DFT results

According to hybrid DFT (HSE06), Be on In's site next to a vacancy of P in zinc-blende InP (F-43m) has a (+2/0) defect level above the top of the valence band of 0.55 eV and a (+2/0) defect level below the bottom of the conduction band of 0.80 eV. At the DFT (r2SCAN) level, Sr2Ga2O5 (Pbca) shows an enthalpy of formation of -2.60 eV per atom. According to r2SCAN+rVV10, the (100) surface of α-SnS (Pnma) (ending in Sn over S) has a calculated surface electronic gap of 0.98 eV. At the DFT (r2SCAN) level, barium tungstate-II shows a calculated band-gap energy of 4.11 eV. At the r2SCAN with HSE06 band edges level, F at the O position (F_O) in strontium zinc oxide (Pnma) (Wyckoff 4c, x = 0.26, y = 0.25, z = 0.46) shows a N_unpaired (q = +1) of 0.00, a N_unpaired (q = 0) of 1 and a N_unpaired (q = -1) of 0.00. At the DFT (r2SCAN) level, the (10-10) surface of Ti2S3 (R-3) (ending in Ti2S3 over Ti2S3) shows a surface energy γ of 0.86 J/m². At the r2SCAN with HSE06 band edges level, a H interstitial defect (H_i) in Ba2WO3F4 (Cc) (Δμ at the growth limit of lowest defect ΔH_f) shows a formation energy at the VBM for charge state +1 of -2.84 eV, a formation energy at the VBM for charge state 0 of 1.33 eV and a formation energy at the VBM for charge state -1 of 7.03 eV. At the DFT (r2SCAN) level, H_i migration in monoclinic hafnium oxide (q = +1) (remark: this method missed its lab check) shows a hopping barrier within the (1 0 0) plane of 0.53 eV. At the DFT (r2SCAN) level, the (001) surface of BaP2O6 (P21/c) (ending in O over P, from the bulk band edges) shows a conduction band minimum below the vacuum level of 2.48 eV. At the DFT (r2SCAN) level, Cu2HfTe2Se (C2/m) shows a calculated direct gap E_g,dir with spin-orbit coupling included of 0.60 eV. At the hybrid DFT (HSE06) level, Nb at the W position (Nb_W) in Zn2WO4 (C2/c) shows a (0/−1) defect level above the top of the valence band of 0.02 eV and a (0/−1) defect level below the bottom of the conduction band of 1.85 eV. According to hybrid DFT (HSE06), Ag2PdBr8 (C2/m) has a calculated bandgap in the monolayer limit of 1.45 eV. According to r2SCAN+rVV10 with HSE06 band edges, Al at the Mg position (Al_Mg) in MgHgSn2P4 (I-4) (Δμ at the growth limit of lowest defect ΔH_f) has a formation energy at the VBM for charge state +1 of -0.71 eV and a formation energy at the VBM for charge state 0 of 0.63 eV. At the r2SCAN with HSE06 band edges level, antisite As on the Si sublattice (As_Si) in chalcopyrite BeSiAs2 (I-42d) shows a N_unpaired (q = +1) of 0.00, a N_unpaired (q = 0) of 1 and a N_unpaired (q = -1) of 0.00. At the r2SCAN with HSE06 band edges level, a missing Tm atom (V_Tm) in RbTmO2 (R-3m) shows a full width at half maximum of the emission band at 300 K for electron capture at charge -2 of 0.59 eV. According to hybrid DFT (HSE06), a pair made of a missing B atom and C at the N position (V_B–C_N) in zinc-blende boron nitride (remark: C_N–v_B can rearrange into a lower defect) has a binding energy (E_F = E_v + E_g/2, positive = bound) of 0.58 eV and a binding energy (neutral pair from neutral constituents, positive = bound) of 2.14 eV.